DFT results

Q: What does rev-vdW-DF2//r²SCAN+rVV10 give for the reaction O-H* + SnMe(NMe2)3 → O-SnMe(NMe2)2* + HNMe2 (first ligand exchange) on hydroxylated bixbyite In2O3(111), with 3.4 bridging OH per nm² (1.78 nm² cell) (remark: not checked against measurements)?
A: The adsorption energy before reaction (negative if bound) is -1.23 eV, the reaction energy (from the separated reactants to the separated products) is -0.87 eV, the reaction energy (from the separated reactants to the separated products, at the best site found) is -1.54 eV, the reaction energy (from the separated reactants to the adsorbed products, before desorption) is -1.65 eV and the desorption energy of the gaseous product is 0.78 eV.

Q: What does r²SCAN+rVV10 give for one In atom on free-standing pristine monolayer 1H-MoS2, at 6% biaxial tension (where it lands) (remark: this method missed its lab check)?
A: The distance from the sheet's mid-plane is 3.60 Å.

Q: What does PBEsol (partly with r²SCAN force constants) + T-matrix and Boltzmann transport give for interstitial Fe in wurtzite ZnO [P63mc] (charge +3, 5 unpaired electrons, no free-carrier scattering, 1e20 defects/cm³) (remark: the same calculation in r2SCAN missed its lab check on dopants that give free carriers; the defect's scattering is probably a little low; leaves out scattering by the defect's spin or reorientation; the longest shear waves are probably too slow)?
A: The mean phonon-defect scattering rate (0.5 THz) is 0.20 ns⁻¹ and the mean phonon-defect scattering rate (1 THz) is 2.9 ns⁻¹.

Q: What does r²SCAN on r²SCAN+rVV10 geometries give for an unsupported MgO(100) film (NaCl structure, Fm-3m, 7 cation layers) (3×3 cell, bare, doped with 1 Ba for Mg per 79 Å² cell, dopants in the second cation layer) (remark: not checked against measurements)?
A: The solution energy (taking up rock-salt BaO and giving off rock-salt MgO) is 5.235 eV per Ba and the change on doping in the vacuum-level step (face near the dopants minus far face) is -0.18 eV.

Q: What does hybrid DFT (HSE06) give for C on Ge's site next to S on Ge's site in diamond-cubic Ge [Fd-3m] (at the measured lattice, charge 0, C3v symmetry)?
A: The mean distance from C to 3 Ge neighbours (for the defect's C, 64-site cell, one k-point) is 1.934 Å and the mean distance from S to 3 Ge neighbours (for the defect's S, 64-site cell, one k-point) is 2.395 Å.

Task: estimate the DFT (r2SCAN) result for an O atom (bonded to 1 In, 1 Ga and 2 Zn; 3.16 Å from the defect) at an O vacancy holding one H (charge -1; as H on metal; the missing O was bonded to 1 In, 1 Ga and 2 Zn; nearest metals Ga at 1.5 Å, Zn at 1.9 Å, In at 2.0 Å, Zn at 2.7 Å and Zn at 2.8 Å) in amorphous In-Ga-Zn-O (In:Ga:Zn = 5:1:6) (remark: not checked against measurements; a learned potential made the glass; it may ionize in a larger cell; metals trap two of the electrons, and in HSE06 such forms are almost never as stable as charge +1; without the cell's charged background, about 0.2 eV higher per unit of positive charge; with the core hole its sign may differ).
Answer: initial-state O 1s binding-energy shift (relative to its element's mean in the defect-free film) -0.33 eV and initial-state O 1s binding-energy shift (relative to the same atom without the defect) -0.34 eV

Task: estimate the collision-limit rate theory on r²SCAN-D4//ωB97X-D3(BJ) result for the exchange reaction NiHCl(g) + BH₃(g) → NiH₂(g) + BH₂Cl(g) (remark: not checked against measurements; no saddle was found, and the real rate may be far lower; a ground state's spin is unsure; the pair may be trapped as a complex).
Answer: log10 of an upper bound on the rate constant in cm³ molecule⁻¹ s⁻¹ (100 °C, high-pressure limit) -15.6, log10 of an upper bound on the rate constant in cm³ molecule⁻¹ s⁻¹ (200 °C, high-pressure limit) -14.3, log10 of an upper bound on the rate constant in cm³ molecule⁻¹ s⁻¹ (300 °C, high-pressure limit) -13.3 and log10 of an upper bound on the rate constant in cm³ molecule⁻¹ s⁻¹ (400 °C, high-pressure limit) -12.7

Task: estimate the HSE06 on r²SCAN geometries result for a Zn atom (bonded to 4 O at 1.99 to 2.09 Å) (the lower in coupling of 2 such) in In-Zn-O in the amorphous phase (In:Zn at. ratio 1:5) (defect-free, quenched sample 6) (remark: such values missed their lab check; a learned potential made the glass).
Answer: quadrupole coupling C_Q of ⁶⁷Zn -20.4 MHz

Q: What does harmonic transition-state theory on r²SCAN+rVV10//rev-vdW-DF2 give for the elementary step SiHBr* → SiBr* + H* on the Si-terminated ZrSi₂(021) surface, axes c < a < b (remark: the same calculation in rev-vdW-DF2 missed its lab check on barriers)?
A: The log10 of the forward rate constant in s⁻¹ (200 °C) is 10.4, the log10 of the forward rate constant in s⁻¹ (300 °C) is 10.8, the log10 of the forward rate constant in s⁻¹ (400 °C) is 11.1 and the log10 of the backward rate constant in s⁻¹ (300 °C, per site at unit coverages) is 4.9.

Task: estimate the DFT (r2SCAN) result for a Zn atom (neighbours O at 1.93, 1.94 and 1.97 Å; H at 1.67 Å; nearest metal Zn at 2.72 Å; 1.67 Å from the defect) at an O vacancy holding two H (charge 0; as two H on metals; the missing O was bonded to 3 In; nearest metals In at 1.9 Å, In at 2.3 Å, In at 2.4 Å, Zn at 3.2 Å and Zn at 3.3 Å) in In-Zn-O in the amorphous phase (In:Zn at. ratio 1:1) (remark: not checked against measurements; a learned potential made the glass; includes a lasting rearrangement of the glass; with the core hole its sign may differ).
Answer: initial-state Zn 1s binding-energy shift (relative to its element's mean in the defect-free film) 0.14 eV and initial-state Zn 1s binding-energy shift (relative to the same atom without the defect) -0.21 eV

Task: estimate the HSE06 on r²SCAN geometries result for an O atom (bonded to 1 In, 1 Ga and 2 Zn; to 1 In, 1 Ga and 1 Zn without the defect; 3.02 Å from the defect) at an O vacancy with one H 3.9 Å away (charge -1; as H on metal; the missing O was bonded to 1 In and 2 Ga; the metals nearest to the vacant site are In at 1.4 Å, Ga at 1.7 Å, Zn at 2.2 Å, Ga at 2.8 Å and Zn at 3.6 Å) in amorphous In-Ga-Zn-O (In:Ga:Zn = 1:2:1) (remark: such values missed their lab check; a learned potential made the glass; metals trap two of the electrons, and in HSE06 such forms are almost never as stable as charge +1).
Answer: quadrupole coupling C_Q of ¹⁷O 2.35 MHz

Q: What does harmonic transition-state theory on r²SCAN+rVV10//rev-vdW-DF2 give for the reaction Ru(chd)(CO)3* → Ru(chd)(CO)2* + CO* on Ru(10-15) precovered with 5.9 O per nm² (1.69 nm² cell, chd: 1,3-cyclohexadiene) (remark: the same calculation in rev-vdW-DF2 missed its lab check on clean surfaces' barriers; the layer rearranges into a higher form than its reference, and a lower one may exist; the search may have missed a lower arrangement of the layer; may be too fast, as any rise to the separated fragments isn't counted)?
A: The log10 of the reaction probability per collision from the gas (300 °C, if the layer doesn't block it) is 0.0.